Crystal; Symmetry; System; Method; Remark; E_f [eV]
Ti₂PtCu intermetallic; P4/mmm; neutral vacancy on the Cu sublattice (V_Cu), 32-site supercell, all Δμ = 0 relative to the elemental phases; DFT-PBEsol; -; 1.87
MoPt₆Pd intermetallic; P4/mmm; neutral vacancy on the Mo sublattice (V_Mo), 32-site supercell, all Δμ = 0 relative to the elemental phases; DFT (r2SCAN); doubtful; 1.50
CaAuZn3; C2/c; neutral Au vacancy, 30-atom cell, from the pure elements; DFT-PBEsol; -; 1.66
titanium arsenide (Ti₄As₃); I4̄3d; neutral vacancy on the Ti sublattice (V_Ti), 28-atom host supercell, As-rich regime; DFT (r2SCAN); -; -0.38
Pt₂CuAl intermetallic; P4/mmm; neutral Pt on the Al site (Pt_Al), 32-site supercell, all Δμ = 0 relative to the elemental phases; MACE-MPA-0 (machine-learned potential); -; 2.56
magnesium rhodium germanide (Mg₂Rh₃Ge₂); R3̄m; neutral vacancy on the Ge sublattice (V_Ge), 28-site supercell, all Δμ = 0 relative to the elemental phases; hybrid DFT (HSE06); doubtful: it includes the strain energy of another functional's geometry; 3.19
Hf₃Cu₂Zn₉ intermetallic; C2/m; neutral Zn on the Hf site (Zn_Hf) (18-fold site), 28-site supercell, all Δμ = 0 relative to the elemental phases; DFT (r2SCAN); -; 1.25
MoSiC₂; P1; neutral Si on the Mo site (Si_Mo) (site 1 of 3), 24-site supercell, all Δμ = 0 relative to the elemental phases; OFR2; doubtful: it includes the strain energy of another functional's geometry; 0.57